ordered Hf₀.₅Ti₀.₅Si [P2₁/m, no. 11], -0.8% biaxial strain in the (001) plane, indexed on the ordered cell by PBEsol (remark: doubtful: the average over energy may be far from the value at the Fermi level itself, and can even change the other way) => N(E) within ~0.4 eV of E_F 0.353 states/eV per atom
LiCd(311) slab [Fd3̄m, no. 227], 7.8 Å slab by PBE+D3(BJ) => N(E) within ~0.2 eV of E_F 0.366 states/eV per atom
ordered Cs₀.₅Rb₀.₅, (010) thin film, thickness ≈ 13 Å, indices referred to the ordered cell by PW91 => workfunction 2.0 eV
TiIrSi2 [P21/m], (010) surface, 6.0 Å film by PBEsol => N(E) within ~0.2 eV of E_F 0.699 states/eV per atom